Computed values

Compound; System; Theory; Remark; C_Q (e²qQ/h) of ¹¹⁵In [MHz]
amorphous form of InGaZnO4; "In atom (bonded to 5 O; 3.91 Å from the defect) at an O vacancy (charge +2; the missing O was bonded to 1 Ga and 2 Zn; nearest metals Zn at 2.6 Å, Zn at 2.8 Å, Zn at 2.9 Å, Ga at 2.9 Å and Ga at 3.5 Å)"; HSE06 on r²SCAN geometries; "such values missed their lab check, which had only other elements; a learned potential made the glass; the sign means little, as η is near 1"; -267
amorphous In-Ga-Zn-O (In:Ga:Zn = 10:1:1); "In atom (bonded to 5 O; 3.72 Å from the defect) at an O vacancy (charge +2; the missing O was bonded to 4 In; nearest metals In at 2.2 Å, In at 2.5 Å, In at 2.6 Å, In at 2.6 Å and In at 3.7 Å)"; HSE06 on r²SCAN geometries; "such values missed their lab check, which had only other elements; a learned potential made the glass"; 236
amorphous oxide of In and Zn in the atomic ratio 2:1; "In atom (bonded to 5 O; 2.81 Å from the defect) at interstitial H (charge +1; as a hydroxyl; nearest metals In at 2.4 Å, In at 2.7 Å, In at 2.8 Å, In at 2.9 Å and In at 3.3 Å)"; LAK on r²SCAN geometries; "such values missed their lab check, which had only other elements; a learned potential made the glass"; 154
amorphous In-Ga-Zn-O (In:Ga:Zn = 2:1:1); In atom (bonded to 5 O at 2.00 to 2.56 Å), defect-free, melt-quenched sample 1; LAK on r²SCAN geometries; "such values missed their lab check, which had only other elements; a learned potential made the glass"; -155